{"formula": "Si(100)-(2×1) slab fully F-capped at the dimers, one F per dimer atom", "case": "etch step (*Si)SiF3 + HF(g) → *SiH + SiF4(g) (HF breaking the last Si-Si back bond; once the site has reacted with 2 F2), 1.18 nm² slab cell", "xc": "transition-state theory on ωB97M-V//r²SCAN+rVV10", "remark": "r2SCAN+rVV10 missed its lab check on barriers", "log10 of the reaction rate per free site (s⁻¹) from the gas at 1 Torr and 25 °C": -20.6, "log10 of the reaction rate per free site (s⁻¹) from the gas at 1 Torr and 250 °C": -10.7, "log10 of the reaction rate per free site (s⁻¹) from the gas at 1 Torr and 600 °C": -5.4, "log10 of the rate coefficient in s⁻¹ for crossing the activation barrier from the adsorbed state, 25 °C": -14.6, "log10 of the rate coefficient in s⁻¹ for crossing the activation barrier from the adsorbed state, 250 °C": -3.2}
{"formula": "α-cristobalite SiO₂(101) surface with a single-silanol density of 4.9 nm⁻²", "case": "reaction O-H* + Si2Cl6 → O-Si(SiCl3)Cl2* + HCl (first ligand exchange; SiCl3 = trichlorosilyl), in-plane supercell area 1.63 nm²", "xc": "transition-state theory on RPBE//r²SCAN+rVV10", "remark": "r2SCAN+rVV10 missed its lab check on barriers", "log10 of the reaction rate per free site in s⁻¹ from the gas at 1 Torr and 100 °C": -21.2, "log10 of the reaction rate per free site in s⁻¹ from the gas at 1 Torr and 200 °C": -16.9, "log10 of the reaction rate per free site in s⁻¹ from the gas at 1 Torr and 300 °C": -14.0, "log10 of the reaction rate per free site in s⁻¹ from the gas at 1 Torr and 400 °C": -12.0}